When Al3P2As in P3m1 (uniaxial [0001] strain of -3.6%, laterally clamped) is calculated with DFT-PBE, the average nearest-neighbor distance is 2.360 Å, the d_min(P–first shell) is 2.338 Å and the longest center-to-vertex distance in the P coordination polyhedron is 2.384 Å.

When Na4Ti3Cr2O12 in P1 is calculated with DFT (r2SCAN), the magnetic moment is 0.19 μ_B/atom.

When CoNiGeSi in Pm (-0.8% axial strain in the [100] direction) is calculated with DFT-PBE, the unit cell dimension a is 5.235 Å, the unit cell dimension b is 3.317 Å, the unit-cell parameter c is 5.872 Å, the mass density is 7.111 g/cm³, the average nearest-neighbor distance is 2.307 Å and the d_min(Si–first shell) is 2.272 Å.

We ran DFT-PBE on Ni6SiGe2 in P-6 (on the lattice of Pd6SiGe2) (remark: doubtful) and found that its D(E) averaged from about 0.2 eV below to about 0.2 eV above EF is 0.432 states/eV per atom.

We ran DFT (r2SCAN) on Nb2CrN3 in P-6m2 and found that its enthalpy of formation is -0.98 eV/atom.

We ran GW (G0W0 from PBE) on aluminum arsenide ((111) biaxial strain, ε∥ = +2%, ε⊥ = 0) and found that its theoretical band gap is 1.98 eV. When unstrained AlAs (F-43m) is measured, the band gap is 2.16 eV (298 K).

When Ge2Al2Te5 in P-3m1 (+1.2% biaxial strain in the (0001) plane) is calculated with rev-vdW-DF2, the unit cell dimension a is 4.153 Å, the unit-cell parameter c is 16.68 Å, the mass density is 5.577 g/cm³, the average nearest-neighbor distance is 2.873 Å, the d_min(Te–first shell) is 2.748 Å and the longest center-to-vertex distance in the Te coordination polyhedron is 3.025 Å.

We ran PET-OMat-S (machine-learned potential) on WMo2 in P-3m1 (biaxially strained by +2.4% in the (0001) plane) and found that its lowest zone-centre optic mode frequency (negative when imaginary) is 160.0 cm-1.